| formula | case | theory | remark | result |
|---|---|---|---|---|
| clean Si(001)-(2×1) apart from the reaction site | reaction SiH3* → SiH2* + H* (decomposition of an adsorbed fragment; the group's H moves to a surface Si atom that is bonded to its site, and its Si atom bonds to a surface Si atom that is bonded to its site) at neighbouring atoms of two dimers in one row (Si-SiH3 and Si-H), surface cell area 2.36 nm² | r²SCAN+rVV10 | a state with two lone dangling bonds may have a lower, spin-polarized form | d(H-Si) of the new bond, product 1.50 Å; d_Si-Si (new bond, final state) 2.34 Å |
| aqueous conversion of [Co(C6H5O2)(H2O)4]⁺ (octahedral, quartet, ligand bound by 1 phenolic O and 1 phenolic OH, protonated at coordinated phenolic O) to [Co(C6H5O2)(H2O)5]⁺ (octahedral, quartet, ligand bound by 1 phenolic O, protonated at phenolic O) | balanced by liquid water; ligand, in any protonation state: catecholate | r²SCAN-D4/SMD//B3LYP-D4 with no outer waters | not checked against measurements | ΔG° at 25 °C 0.0 kJ/mol |
| MoO(NH)Cl<sub>2</sub>* dissociation to MoOCl<sub>2</sub>* + NH* on β-Mo<sub>2</sub>N(001) (Mo/N termination) | - | harmonic transition-state theory on optB88-vdW//rev-vdW-DF2 | the same calculation in rev-vdW-DF2 missed its lab check on barriers | log10 k<sub>f</sub>(200 °C) in s⁻¹ -1.4; log10 k<sub>f</sub>(300 °C) in s⁻¹ 1.1; log10 k<sub>f</sub>(400 °C) in s⁻¹ 2.9; log10 k<sub>b</sub> (s⁻¹ per site, unit coverages) at 300 °C 4.1 |
| V_O in amorphous In-Ga-Zn-O (In:Ga:Zn = 2:1:3 at. ratio) | independent structural model 5 with 162 atoms | HISS | a learned potential made the glass; not checked against measurements | thermodynamic (+2/0) level measured downwards from the conduction band minimum, with the site optimized separately for each charge state -0.02 eV |
| Ti–Fe pair (neutral atoms, isolated) | lowest-lying state found, unrestricted orbitals | scalar-relativistic r²SCAN | - | net unpaired electron count at an internuclear distance of 1.1 Å 0.00; net unpaired electron count at an internuclear distance of 1.2 Å 0.00; net unpaired electron count at an internuclear distance of 1.3 Å 0.00; net unpaired electron count at an internuclear distance of 1.4 Å 0.00; net unpaired electron count at an internuclear distance of 1.5 Å 0.00 |
| the reaction Ti(NH3)Cl4* → TiCl4* + NH3* on N/Ti-terminated TiN(100) | - | rev-vdW-DF2 | this method missed its lab check; only an estimate, as no saddle converged | reaction barrier measured from the adsorbed reactant 0.88 eV |
| the gas-phase silylation InCl3 + SiHCl3 → In(SiCl3)Cl2 + HCl | - | transition-state theory with Eckart tunneling on r²SCAN-D4//ωB97X-D3(BJ) | not checked against measurements | log10 k<sub>HPL</sub> at 100 °C (k in cm³/molecule/s) -31.8; log10 k<sub>HPL</sub> at 200 °C (k in cm³/molecule/s) -28.2; log10 k<sub>HPL</sub> at 300 °C (k in cm³/molecule/s) -25.8; log10 k<sub>HPL</sub> at 400 °C (k in cm³/molecule/s) -24.1 |
| gas-phase reaction MoOI4 → MoOI3 + I | - | ωB97M-V//PBE0-D3(BJ) | spin-contaminated | ΔH<sub>diss</sub>(298 K) of the bond 55.7 kJ/mol; reaction free energy at 298 K and 1 bar 15 kJ/mol; reaction free energy at 500 K and 1 bar -15 kJ/mol; reaction free energy at 700 K and 1 bar -44 kJ/mol |
| SiO<sub>2</sub> on (001) silicon (model 2) | Si atom (bonded to 3 O at 1.61 to 1.65 Å and 1 Si at 2.49 Å; 1.2 Å from the defect's centre; 5.6 Å into the amorphous SiO2 from the interface) at an O vacancy (charge 0; 5.2 Å into the amorphous SiO2 from the interface) in a stack | r²SCAN ΔSCF on HSE06 geometries | atoms' shifts narrowly missed their lab check; one small model of the interface; the frozen core made Si's shifts 12% too large in test molecules; includes this model's interface dipole | Si 2p core-level shift relative to the mean binding energy inside defect-free Si 3.68 eV |
| an isolated pair of neutral Kr and Sn atoms | lowest electronic state found, relative to the separate atoms | scalar-relativistic r²SCAN | not checked against measurements | pair potential V(r) at r = 2.2 Å 2.395 eV; pair potential V(r) at r = 2.4 Å 1.030 eV; pair potential V(r) at r = 2.6 Å 0.381 eV; pair potential V(r) at r = 2.8 Å 0.087 eV; pair potential V(r) at r = 3 Å -0.034 eV; pair potential V(r) at r = 3.25 Å -0.075 eV |
| OH⁻-mediated Ga–P bond scission in the GaP model cluster Ga(OH)<sub>2</sub>(H<sub>2</sub>O)-PH<sub>2</sub> in water | 3 additional explicit water molecules, 1 M etchant, hydrolysis | PBE0-D3(BJ)/SMD//B3LYP-D4 | this method missed its lab check; the metal has fewer neighbors than in many solids, so may react far more easily than its film; the metal may hold too few waters; ωB97M-V's barriers on metals are below measured ones | Gibbs free energy barrier at 25 °C (largest rise from the reactants or any preceding minimum) 89.0 kJ/mol; log10 of the pseudo-first-order Eyring rate constant per bond in s⁻¹ at 25 °C and 1 mol/L etchant -2.8 |
| amorphous In-Ga-Zn oxide (In:Ga:Zn = 1:3:6) | Zn atom (bonded to 4 O; 3.78 Å from the defect) at an O vacancy (charge 0; the missing O was bonded to 1 In, 1 Ga and 2 Zn; nearest metals Ga at 1.7 Å, Zn at 1.7 Å, Zn at 1.9 Å, In at 2.8 Å and Ga at 3.5 Å) | r2SCAN | such values missed their lab check; a learned potential made the glass | ⁶⁷Zn C_Q 16.7 MHz; quadrupole asymmetry parameter η 0.22 |
| Cu(111) + 6.1 F/nm² (adsorbed on the bare surface) | removal of one surface atom as CuF2(g), surface unit cell of 0.66 nm² | RPBE//r²SCAN+rVV10 | not checked against measurements; an upper bound | ΔE<sub>removal</sub> at the most favorable site found, with any ligands drawn from the surface 2.61 eV |
| a-InGaZnO<sub>4</sub> model prepared by cooling at 3 K/ps | O atom (bonded to 2 In and 1 Ga; 2.75 Å from the defect) at interstitial H (charge -1; as H on metal; nearest metals In at 1.8 Å, Ga at 2.7 Å, Zn at 2.9 Å, Ga at 2.9 Å and In at 2.9 Å) | LAK on r²SCAN geometries | such values missed their lab check; a learned potential made the glass; usually not the lowest form at this charge; includes a lasting rearrangement of the glass | ¹⁷O quadrupole coupling C_Q (eQV_zz/h) 4.27 MHz |
| gas-phase reaction Ir(iPr-amd)(CO)2 + H2 → IrH(CO)2 + HiPr-amd | iPr-amd: N,N'-diisopropylacetamidinato | ωB97M-V//PBE0-D3(BJ) | not checked against measurements | 298 K reaction enthalpy 178.5 kJ/mol; reaction free energy at 298 K and 1 bar 155 kJ/mol; reaction free energy at 500 K and 1 bar 137 kJ/mol; reaction free energy at 700 K and 1 bar 120 kJ/mol |
| V_O in amorphous In-Ga-Zn-O (In:Ga:Zn = 1:3:2 at. ratio) | - | HISS | a learned potential made the glass; not checked against measurements | standard deviation of the ε(+2/0) transition level across defect sites 0.40 eV; σ of ε(+2/0) over sites, after any downhill hop at each charge 0.41 eV; standard deviation across sites of the ε(+2/0) level, with the +2 and 0 states at the same site 0.42 eV |
| B/P co-doped amorphous silica (3 B and 2 P per 14 Si, Si<sub>28</sub>B<sub>6</sub>P<sub>4</sub>O<sub>75</sub> supercell) | one triplet O2 molecule | r²SCAN+rVV10 | not checked against measurements; the glass is a bond-switching model; the search can miss sites where the gas takes an electron or reacts | dissolution energy at the most favourable site (referenced to the free gas, negative for binding, 5-cell median) -0.30 eV; solution energy E<sub>sol</sub> including ZPE at the lowest-energy site (vs. the free gas, negative = bound, median of 5 cells) -0.28 eV |
| N_i in a supercell of a-Al<sub>2</sub>O<sub>3</sub> between TiN(001) electrode slabs with an added 5.2 O per nm² | separation of 1.0 Å from the electrode's top atomic plane facing interface 1, areal concentration 8.6×10¹³ cm⁻² | PBEsol | one site in one model; includes another atom's leaving its site | Bader charge transfer from defect to electrode, in electrons gained by the electrode -1.29; Bader charge of the N atom -0.96 e |
| Cl interstitial in amorphous Ga-Zn-O (Ga:Zn = 2:1) | at a site hosting a chloride anion at q = -1, Cl coordinated to Zn (2.29 Å) and Ga (2.42 Å), E<sub>F</sub> = E<sub>C</sub>, ½Cl<sub>2</sub> reference | HSE06 | a learned potential made the glass; not checked against measurements; one site in one model | energy required to form the defect in charge state -1 -1.08 eV |
| CCHCHCCHC on Ir(111) | - | rev-vdW-DF2 | - | net QTAIM charge on the adsorbate -0.71 e; adsorption-induced work function shift Δφ for a surface area of 1.03 nm² per adsorbate -0.93 eV; maximum harmonic vibrational wavenumber of the adsorbate 3097 cm-1 |
| a shorted capacitor of wurtzite AlN (0001) between Co(0001) electrodes | 8 cation planes thick, hcp Co strained to fit the film, abrupt single-domain model | r²SCAN+rVV10 | this method missed its lab check; an electrode reconstructed; includes any change in the interface's bonding | electron barrier with polarization pointing away from the electrode minus that with it pointing toward the electrode -0.15 eV; electron barrier change ΔΦ<sub>n</sub> upon switching, scaled to the thick-film limit (polarization away from the electrode minus toward it) -0.15 eV; λ<sub>eff</sub> of the electrode/film interface -0.005 Å |
| adsorbate-free (111) surface of CoSi<sub>2</sub> with Si/Co/Si as its top three atomic layers | surface Si atom (bonded to 3 Co and 2 Si, and to O of the adsorbate; 0.1 Å below the adsorbate-free surface's top heavy atom) beside intact adsorbed OH, areal coverage of 0.91 per square nanometer | r²SCAN+rVV10 | - | shortest Si–Co bond 2.21 Å; longest Si–Co bond length 2.36 Å; length of the shortest silicon–silicon bond 2.55 Å; d<sub>max</sub>(Si–Si) 2.61 Å; bond length between surface Si and adsorbate O 1.71 Å |
| bond scission in a free Ir(NH<sub>2</sub>)<sub>2</sub> molecule to form Ir(NH<sub>2</sub>) and NH<sub>2</sub> | - | PBE0-D3(BJ)//ωB97X-D3(BJ) | not checked against measurements | dissociation energy at 0 K 3.64 eV |
| gas-phase dissociation GaCl3(NCMe)⁺ → GaCl3 + MeCN⁺ | NCMe: acetonitrile | ωB97M-V//ωB97X-D3(BJ) | not checked against measurements | D(0 K) 2.86 eV |
| a shorted capacitor of monoclinic (P21/c) HfO2 (001) between Si-ended CoSi2(001) electrodes | 8 cation planes thick, clamped to the polar phase's lattice, twofold axis a along the polar phase's long axis, fluorite-type CoSi2 strained to fit the film, abrupt single-domain model | TASK on r²SCAN+rVV10 geometries | not checked against measurements; the electrode is strained by up to 5.6% | out-of-plane electric field strength in the film 0.0 MV/cm |
| amorphous phase of In-Ga-Zn-O with 2:3:1 cation stoichiometry | Ga atom (bonded to 4 O at 1.77 to 1.88 Å), pristine structure from quench run 1 | HSE06 on r²SCAN geometries | such values missed their lab check; a learned potential made the glass | quadrupole interaction constant C_Q of the ⁷¹Ga nucleus -14.6 MHz |
| aqueous half-reaction [Ru(C2H4NO2)(H2O)4]²⁺ + e⁻ ⇌ [Ru(C2H4NO2)(H2O)4]⁺ | ligand, in any protonation state: glycinate | LC-ωPBE-D3(BJ)/SMD//B3LYP-D4 with no outer waters and a literature proton hydration energy | the same calculation in ωB97M-V/SMD missed its lab check; the method's mean absolute error on like measurements is 0.44 V | E° vs SHE 0.24 V |
| bulk SnO<sub>2</sub> (P42/mnm) in which Ta substitutes for 4.17 mol% of the Sn (dopant density 1.1×10²¹ cm⁻³) | neutral dopants in a periodic supercell, undoped r2SCAN lattice parameters, without SOC | TASK on r²SCAN geometries | the same calculation in HSE06 missed its lab check | electron conductivity effective mass 0.430 m_0; bare free-carrier plasmon energy 1.92 eV |
| NO adsorbed on Al-terminated γ-TiAl(110) | - | r²SCAN+rVV10//rev-vdW-DF2 | the same calculation in rev-vdW-DF2 missed its lab check; the slab's lower magnetic state isn't used | ΔE<sub>ads</sub> (negative for stable adsorption) -3.88 eV; formation energy referenced to gas-phase NH<sub>3</sub>, H<sub>2</sub>O and H<sub>2</sub> 0.58 eV |
| O interstitial in amorphous In-Ga-O (In:Ga = 1:5) | at a site where it rests at charge 0 as a peroxide ion, with O bonded to Ga at 1.97 Å, Ga at 2.01 Å, and O bonded to Ga at 1.95 Å, In at 2.23 Å, Fermi level at the conduction band minimum, against ½O2 | HISS | a learned potential made the glass; not checked against measurements, and a related check on crystals missed; one site in one model | energy required to form the defect in charge state 0 0.82 eV; energy required to form the defect in charge state -2 -2.12 eV |
| the gas-phase reaction Ta(N(CH3)2)5 → Ta(N(CH3)2)4 + N(CH3)2 | - | r²SCAN+rVV10//PBE0-D3(BJ) | not checked against measurements | ΔH<sub>r</sub>(T = 298 K) 276.9 kJ/mol |
| 4H-carborundum | (C<sub>i</sub>–O<sub>i</sub>) defect complex, 4H polytype, charge +1, Cs symmetry, local vibrational mode: the 3rd highest of 4 | r2SCAN | - | harmonic vibrational wavenumber 1050 cm-1; harmonic frequency with ¹³C substituted for ¹²C at the defect C atom 1045 cm-1; ¹⁸O-labelled mode wavenumber in the harmonic approximation (label replacing the ¹⁶O of the defect) 1013 cm-1 |